Simulation summary

When the (010) surface of wurtz-stannite Ag2HgGeS4 (space group Pmn21) (slab: large) is calculated with the study of adsorption in HSE06+D4 (starting from r²SCAN's structures), the adsorption energy E_ads of CO calculated using HSE06 with the D4 dispersion correction is -0.33 eV.
We ran the study of adsorption in HSE06+D4 (starting from r²SCAN's structures) on the (001) B19 MoPt surface and found that its adsorption energy E_ads of CO calculated using HSE06 with the D4 dispersion correction is -1.94 eV.
When the (110) In2Se2S surface (space group I4_1md) is calculated with the study of adsorption in HSE06+D4 (starting from r²SCAN+rVV10's structures), the adsorption energy E_ads of CO calculated using HSE06 with the D4 dispersion correction is -0.28 eV.
When the (010) surface of Cu4S3I (space group Pmn21) is calculated with the study of adsorption in HSE06+D4 (starting from r²SCAN+rVV10's structures), the adsorption energy E_ads of CO calculated using HSE06 with the D4 dispersion correction is -0.57 eV.
When the (100) rock-salt ZrN surface (space group Fm-3m) is calculated with the study of adsorption in HSE06+D4 (starting from r²SCAN's structures), the adsorption energy E_ads of CO calculated using HSE06 with the D4 dispersion correction is -1.12 eV.
We ran the study of adsorption in HSE06+D4 (starting from r²SCAN's structures) on the (100) rock-salt HfN surface and found that its adsorption energy E_ads of CO calculated using HSE06 with the D4 dispersion correction is -1.298 eV.
When the (0001) Bi2SeS2 surface (space group R-3m) is calculated with the study of adsorption in HSE06+D4 (starting from r²SCAN+rVV10's structures), the adsorption energy E_ads of CO calculated using HSE06 with the D4 dispersion correction is -0.11 eV.
When the (110) CdSnP2 chalcopyrite surface (slab: large) is calculated with the study of adsorption in HSE06+D4 (starting from r²SCAN's structures), the adsorption energy E_ads of CO calculated using HSE06 with the D4 dispersion correction is -0.76 eV.
We ran the study of adsorption in HSE06+D4 (starting from r²SCAN's structures) on the (02-1) LiAg5Cd4 surface (space group P-1) and found that its adsorption energy E_ads of CO calculated using HSE06 with the D4 dispersion correction is -0.50 eV.
When the (0001) BiGeTe3 surface (space group R-3) (slab: large) is calculated with the study of adsorption in HSE06+D4 (starting from r²SCAN+rVV10's structures), the adsorption energy E_ads of CO calculated using HSE06 with the D4 dispersion correction is -0.11 eV.
When the (10-10) surface of Y2Ni12Si7 (space group P-6) is calculated with the study of adsorption in HSE06+D4 (starting from r²SCAN's structures) (remark: on one of two sides that nearly tie), the adsorption energy E_ads of CO calculated using HSE06 with the D4 dispersion correction is -1.90 eV and the E_ads(H) − E_ads(CO) (HSE06+D4) is 0.92 eV.
When the (10-1) Hf2ZrC2 surface (space group C2/m) is calculated with the study of adsorption in HSE06+D4 (starting from r²SCAN's structures), the adsorption energy E_ads of CO calculated using HSE06 with the D4 dispersion correction is -4.247 eV.